First-principles data

RPBE ΔSCF on r2SCAN+rVV10 geometries run on bare, unpassivated NiSi(010) (space group No. 62, Pnma setting, b shortest), C atom (bonded to O and Co, and to Si of the surface) of intact adsorbed dicobalt hexacarbonyl tert-butylacetylene, coverage 0.44 × 10¹⁴ cm⁻² (remark: not checked against measurements; the thin slab distorts; the surface is metastable, as it has a lower form; partly dissociated, with a bond stretched by over 18%; a bond of the surface opens) finished: core-level C 1s binding-energy shift (relative to C bonded to O and Co in gaseous CCTBA, a mean over 6 such atoms, after adding the adsorbate-free surface's work function) = -3.18 eV
r2SCAN+rVV10 run on H-covered GaP(001)-2×2, reaction Zn(C2H5)2(g) + H* → ZnC2H5* + C2H6(g) (exchange with a surface group; the molecule's C atom bonds to the surface group's H atom, and the rest of the molecule stays on the surface) at a surface P atom, one H on each dimer, 1.18 nm² cell finished: zero-point energy correction to the activation barrier from the adsorbed state = -0.08 eV, ΔZPE‡ relative to the separated reactants = -0.08 eV, vibrational zero-point contribution to the adsorption energy ΔE_ads in the pre-reaction complex = 0.00 eV, zero-point energy correction to the reaction energy (separated reactants to separated products) = 0.07 eV
binary-encounter-Bethe (BEB) theory on G0W0 levels//ωB97X-D3(BJ) run on gaseous SiF2(NHMe), name: difluoro(methylamido)silicon (remark: not checked against measurements) finished: electron collisional ionisation rate coefficient in a Maxwellian plasma with kT_e = 2 eV = 2.1e-16 m³/s, electron collisional ionisation rate coefficient in a Maxwellian plasma with kT_e = 3 eV = 1.6e-15 m³/s, electron collisional ionisation rate coefficient in a Maxwellian plasma with kT_e = 5 eV = 1.1e-14 m³/s, electron collisional ionisation rate coefficient in a Maxwellian plasma with kT_e = 10 eV = 6e-14 m³/s
r2SCAN molecular dynamics run on BN (#216), primary knock-on boron atom, primary knock-on atom with 4 bonds to N, initial kinetic energy 117 eV, directed along [0.27 -0.77 1], 48° from head-on with a bonded neighbor, aimed 0.6 Å wide of the B atom 2.5 Å ahead, one 184-atom simulation at 0 K finished: final number of boron vacancies (V_B) = 1, final number of nitrogen vacancies (V_N) = 0.00, number of surviving interstitials, off-site atoms and antisites = 1, number of atoms that replaced another atom of the same element = 2, final PKA displacement = 6.6 Å
r²SCAN run on wurtzite GaN (#186), fluorine-sulfur pair (F_i–S_N), charge 0, Cs symmetry, local vibrational mode: the 2nd highest of 7, mostly of atoms other than the defect's F (remark: may lie within the host's longitudinal optical band) finished: modal KE fraction (N neighbour, 2.35 Å from defect F) = 0.43, modal KE fraction (N neighbour, 2.34 Å from defect F) = 0.33, kinetic energy distribution (KED) fraction for the F atom in the defect = 0.07
r2SCAN+rVV10 run on Cu(111) clean surface, reaction Ti(NMe2)3* → Ti(NMe2)2* + NMe2* (further dissociation; following Ti(NMe2)4 → Ti(NMe2)3* + NMe2*; the grafted Ti is bonded to three Cu of the surface), 0.88 nm² simulation cell (remark: a structure isn't fully relaxed; the saddle may be that of another motion) finished: Bader atomic charge Q(Cu) of the reacting atom in the transition-state structure = 0.15 e, Bader atomic charge Q(Ti) of the reacting atom in the transition-state structure = 1.76 e, Bader atomic charge Q(N) of the reacting atom in the transition-state structure = -1.10 e
B3LYP-D4/C-PCM run on intermediate in the aqueous oxidation of the Ge-Ge bond of Ge(GeH3)(OH)F-GeH3 (a cluster model of germanium) by peracetic acid, 3 further explicit waters, etchant at 1 mol/L, multistep oxidation; at this point: adduct finished: length of the Ge–Ge bond to the leaving group = 2.448 Å
binary-encounter-Bethe (BEB) theory on Hartree-Fock orbitals with an ωB97M-V threshold run on gaseous Ga(O2CH)3, name: tris(formato)gallium (remark: not checked against measurements) finished: electron collisional ionisation rate coefficient in a Maxwellian plasma with kT_e = 2 eV = 1.2e-16 m³/s
PBEsol on r2SCAN geometries run on Ti3SiC2 (#194), substitutional sodium on the silicon site (remark: not checked against measurements) finished: Na impurity formation energy, referenced to bulk Na and bulk Si = 3.14 eV
r²SCAN run on HfZrO4 (Pc), C on O's site next to La on Hf's site, polar orthorhombic phase, Hf and Zr in alternate (001) planes, charge +1, on the O site with 2 Hf at 2.12 to 2.24 Å and 2 Zr at 2.15 to 2.26 Å (remark: such values missed their lab check, which had only other elements) finished: defect-induced change in the 3d binding energy of one zirconium atom 2.7 Å from the center of the defect (initial-state model, relative to the perfect crystal) = -0.52 eV, defect-induced change in the 4f binding energy of one hafnium atom 2.7 Å from the center of the defect (initial-state model, relative to the perfect crystal) = 0.26 eV, defect-induced change in the 3d binding energy of one zirconium atom 2.8 Å from the center of the defect (initial-state model, relative to the perfect crystal) = -0.23 eV, defect-induced change in the 3d binding energy of one zirconium atom 4.9 Å from the center of the defect (initial-state model, relative to the perfect crystal) = 0.57 eV
r²SCAN run on amorphous Ga2O3, O atom (bonded to 4 Ga; 2.61 Å from the defect) at an O vacancy holding one H (charge -1; as H on metal; the missing O was bonded to 3 Ga; nearest metals Ga at 1.4 Å, Ga at 1.5 Å, Ga at 2.6 Å, Ga at 2.8 Å and Ga at 3.4 Å) (remark: not checked against measurements; a learned potential made the glass; the structure isn't a minimum in HSE06; metals trap two of the electrons; without the cell's charged background, about 0.2 eV higher per unit of positive charge; with the core hole its sign may differ) finished: initial-state O 1s core-level binding energy shift relative to the O average in the defect-free film = 0.18 eV, ΔEB(O 1s, initial state) with respect to the same site in the defect-free cell = -0.42 eV
DFT-LDA run on wurtzite AlN with Mg on 16.7% of the cation sites and Ti on 16.7% of the cation sites, (0001) film at +1% biaxial strain, one quasi-random Al32Mg8Ti8N48 cell, lowest unconstrained path found for polarization reversal in 48 formula units (remark: not checked against measurements) finished: polarization reversal barrier = 64.3 meV per formula unit
HSE06 (relaxed in HSE06) + transition-state theory with r2SCAN prefactors run on interstitial H in amorphous In-Al-Zn-O with an In:Al:Zn atomic ratio of 3:1:2, averaged across samples (remark: a learned potential made the glass; the activation energy is too high, to judge by measurements on In-Ga-Zn oxides) finished: diffusion activation energy of the defect (charge state +1, 100–400 °C) = 1.27 eV
HSE run on monoclinic ZrO2, carbon-aluminum pair (C_O–Al_Zr), ground-state configuration in each charge state (remark: the supercell may bias an open shell's anisotropy; not checked against measurements) finished: lowest of the three principal elastic dipole components, charge +2, Fermi level pinned to the VBM (positive = lattice dilation) = -2.6 eV, intermediate principal value of the force dipole tensor (elastic dipole, positive for dilation of the crystal) in the +2 charge state, EF at the valence band top = 0.8 eV, highest elastic dipole principal value for the defect with charge +2, Fermi level at the top of the valence band (expansion positive) = 8.2 eV
LAK with a full core hole on r2SCAN geometries run on amorphous In-Zn oxide (In:Zn = 1:3), O atom (neighbours Zn at 2.06 Å (which has 3 O), In at 2.12 Å (5 O), In at 2.17 Å (5 O), In at 2.33 Å (6 O); 2.72 Å from the defect) at an O vacancy (charge 0; the missing O was bonded to 1 In and 3 Zn; nearest metals Zn at 1.6 Å, Zn at 1.8 Å, Zn at 1.8 Å, In at 2.6 Å and Zn at 3.1 Å), 1 eV broadening, energy scale calibrated to ZnO's measured peak (remark: such values missed their lab check; a learned potential made the glass) finished: onset energy of the oxygen K-edge NEXAFS spectrum at the 0.25 Mb level = 531.17 eV, centre of gravity of the oxygen K-edge X-ray absorption spectrum over 528–548 eV = 538.25 eV, O K-edge XAS peak position (1st of 3 peaks) = 532.8 eV, energy position of oxygen K-edge XANES peak 2 of 3 = 535.9 eV, O K-edge XANES peak position (peak 3 of 3) = 540.7 eV
CCSD(T)//ωB97X-D3(BJ) run on dissociative ionization of gaseous InCl2(NC4H8) into InCl(NC4H8) + Cl⁺ + 2 e⁻ by electron impact, ligand: pyrrolidino (remark: not checked against measurements) finished: thermodynamic threshold energy at 0 K = 16.58 eV
r2SCAN+rVV10 run on zinc blende GaN with Sr on 12.5% of the cation sites and Sn on 12.5% of the cation sites, stress-free, one quasi-random Ga36Sr6Sn6N48 cell finished: effective coordination number of N = 3.6, mean bond distance of N to its bonded neighbours = 1.981 Å
r2SCAN-D4/SMD//B3LYP-D4 run on H3PO4 attack on a Zn(OH)(H2O)2-SH cluster representing ZnS with Zn–S bond rupture in aqueous medium, 1 M etchant, 3 more waters treated explicitly, bond from the metal to the incoming group forms first (remark: this method missed its lab check; the change with temperature is unreliable; the metal has fewer neighbors than in many solids, so may react far more easily than its film; the metal may hold too few waters; ωB97M-V's barriers on metals are below measured ones) finished: lg(k/s⁻¹) per bond from Eyring theory at 80 °C and c(etchant) = 1 mol/L = 4.9, lg(k/s⁻¹) per bond from Eyring theory at 160 °C and c(etchant) = 1 mol/L = 6.4
LAK on r2SCAN geometries run on amorphous ternary oxide containing indium and gallium in a mole ratio of 1 to 5, In atom (with a share of the trapped electrons; neighbours O at 2.14, 2.16, 2.29 and 2.41 Å; nearest metal Ga at 2.66 Å; 1.81 Å from the defect) at an O vacancy (charge 0; the missing O was bonded to 1 In and 2 Ga; nearest metals In at 1.8 Å, Ga at 1.8 Å, Ga at 3.0 Å, Ga at 3.1 Å and Ga at 3.5 Å) (remark: such values missed their lab check, which had only other elements; a learned potential made the glass) finished: ¹¹⁵In quadrupole coupling C_Q (eQV_zz/h) = -312 MHz, EFG asymmetry parameter η = 0.33
DD-PBE0 on HSE06 geometries run on 4H-SiC, substitutional cadmium on the silicon site, 4H polytype, charge 0, spin 1, on the hexagonal site of Si, about Cs symmetry, nucleus: C with 4 Si at 1.88 to 1.89 Å, 2.89 Å from the atom with the most spin finished: carbon-13 contact hyperfine coupling = 6.18 MHz, b(¹³C) (where A∥ = a + 2b) = 2.71 MHz, spin-up minus spin-down electron count in the atom's Voronoi cell = 0.049 electrons
CCSD(T)//ωB97X-D3(BJ) run on the gas-phase protolysis SiHCl(CH3)2 + H2 → SiH2ClCH3 + CH4 finished: ΔrH(298 K) = -6.1 kJ mol⁻¹
rev-vdW-DF2 run on H2 adsorbed on Al-terminated Al3Ta(110) precovered with 17.2 Al per nm², 1.4 nm² cell (remark: a stray imaginary mode, so a lower structure may lie near) finished: net charge of the adsorbed species by Bader analysis = -0.02 e, work function change upon adsorption, ΔΦ = -0.02 eV, harmonic ν_max of the adsorbate = 4271 cm⁻¹
RPBE//rev-vdW-DF2 run on breakdown of Ir(CH2CHCH2)(CO)2 already adsorbed on iridium (100) into Ir(CH2CHCH2)(CO)* and CO* (remark: this method puts whole depositions too far uphill) finished: reaction energy with each species adsorbed separately = -0.51 eV
r2SCAN+rVV10 run on unsupported 6-cation-layer Hf0.5Zr0.5O2 (-111) slab cleaved from the monoclinic P21/c phase, Hf and Zr in alternate planes, 2×1 cell, bare, doped with 2 La for Hf and 1 O vacancy per 88 Å² cell, dopants in the second cation layer (remark: not checked against measurements) finished: dopant-induced mean bond-vector change of cation layer 1 (layers counted from the face near the dopants) = 0.19 Å, dopant-induced mean bond-vector change of cation layer 2 (layers counted from the face near the dopants) = 0.30 Å, dopant-induced mean bond-vector change of cation layer 3 (layers counted from the face near the dopants) = 0.09 Å, dopant-induced mean bond-vector change of cation layer 4 (layers counted from the face near the dopants) = 0.04 Å, dopant-induced mean bond-vector change of cation layer 5 (layers counted from the face near the dopants) = 0.02 Å, dopant-induced mean bond-vector change of cation layer 6 (layers counted from the face near the dopants) = 0.01 Å
ωB97M-V//ωB97X-D3(BJ) run on the gas-phase protolysis Ti(OH)3I + H2O → Ti(OH)4 + HI finished: quantum tunnelling correction factor at 100 °C from the Eckart model for the highest transition state = 1, quantum tunnelling correction factor at 200 °C from the Eckart model for the highest transition state = 1, quantum tunnelling correction factor at 300 °C from the Eckart model for the highest transition state = 1, quantum tunnelling correction factor at 400 °C from the Eckart model for the highest transition state = 1
GGA-PBEsol run on W48B12N40 in the amorphous state, melt-and-quench method (remark: some light atoms bonded to each other; not fully relaxed; a learned potential made the glass) finished: minimum B–B pair distance r_min = 1.67 Å, B–N distance of closest approach = 1.41 Å, B–W distance of closest approach = 2.10 Å, minimum N–N pair distance r_min = 2.35 Å, N–W distance of closest approach = 1.77 Å, minimum W–W pair distance r_min = 2.52 Å
r2SCAN+rVV10 run on FE PbZr0.5Ti0.5O3 (tetragonal, P4mm, (001) orientation) contacted on both sides by TiC(001) electrodes shorted together, 16 cation planes thick, ending in (Zr,Ti)O2 below and PbO above, ordered alloy, rock-salt TiC strained to fit the film, abrupt single-domain model, polarized away from the top interface, at the interface that the polarization points toward (remark: not checked against measurements; the electrode is strained by up to 7.7%) finished: film–electrode spacing, measured from the outermost cations to the first electrode plane = 2.26 Å, vertical buckling in the electrode's terminating layer at the interface = 0.28 Å, net Bader charge on the half of the electrode adjacent to the interface = -0.98 e/nm², mean Bader charge on the outermost oxygen atoms of the film = -1.29 e, greatest out-of-plane protrusion of the film's O atoms past its interfacial cation layer = -0.16 Å
DD-PBE0 on HSE06 geometries run on wurtzite AlN (P63mc), C on N's site next to Ge on Al's site, charge -1, spin 1/2, about Cs symmetry, nucleus: Ge with 1 C at 1.91 Å and 3 N at 2.02 to 2.05 Å, part of the defect and with the most spin (remark: this charge is never the stable one) finished: nuclear quadrupole coupling constant CQ of ⁷³Ge = 92.2 MHz, spin-up minus spin-down electron count in the atom's Voronoi cell = 0.285 electrons
HSE run on oxygen-vacancy–fluorine complex near the interface of an amorphous SiO2 film on amorphous InGaZnO4, z = 0.1 Å into amorphous SiO2, with z = 0 at interface 2 (remark: one site in one model; one charge is only metastable; the glass itself may hold the carrier; this method missed its lab check) finished: defect level (+1/0) above EV of a-InGaZnO4 = 3.39 eV, defect level (+1/-1) above EV of a-InGaZnO4 = 2.86 eV
HISS run on near-interface Ga dangling bond (three N neighbours) with an extra S, SiO2 on polar-face GaN, in the GaN, 0.7 Å away from interface 1 with SiO2, gallium face (0001) (remark: one site in one model; one charge is only metastable; a lower structure may be missing; the passivant also bonds to other atoms; the passivant doesn't stay bonded at the defect; the defect moves or rebonds away from this site; includes a wider rearrangement of the stack; its rebonding leaves an atom further out short of a bond; its depth differs with its charge; the same calculation in HSE06 missed its lab check) finished: (+4/+3) charge transition level above the VBM of GaN = -2.04 eV
RPBE//rev-vdW-DF2 run on Al(C2H5)I adsorbed on Al-terminated D023-ZrAl3(110) (remark: the same calculation in rev-vdW-DF2 missed its lab check; some starts fell apart, so it may be short-lived) finished: formation energy referenced to solid Al and gas-phase CH4, HI and H2 = -0.16 eV
HSE06 ΔSCF on r2SCAN geometries run on amorphous In-Ga-Zn oxide (In:Ga:Zn = 1:4:1), nearest metal to an H on metal at an O vacancy holding one H (charge -1; with two electrons trapped on metals) (remark: not checked against measurements; a learned potential made the glass; without the cell's charged background, about 0.2 eV higher per unit of positive charge; some sites may ionize in a larger cell; some sites include a lasting rearrangement of the glass; most sites are probably less stable than at charge +1) finished: avg. ΔBE(Ga 2p) (19 Ga sites, vs. mean Ga BE of the defect-free film) = -0.29 eV, ΔEB(Ga 2p) relative to the Ga average in the defect-free film (minimum of 19 Ga sites) = -0.79 eV, Ga 2p core-level binding energy shift relative to the Ga average in the defect-free film (maximum over 19 sites where the atom is Ga) = 0.35 eV, site-averaged gallium 2p core-electron binding energy shift (ΔCEBE) for the 13 sites bonded to 3 oxygen and 1 hydrogen atoms, relative to the gallium mean in the defect-free film = -0.25 eV, site-averaged gallium 2p core-electron binding energy shift (ΔCEBE) for the 6 sites bonded to 4 oxygen and 1 hydrogen atoms, relative to the gallium mean in the defect-free film = -0.37 eV, avg. ΔBE(Zn 2p) (6 Zn sites, vs. mean Zn BE of the defect-free film) = -0.01 eV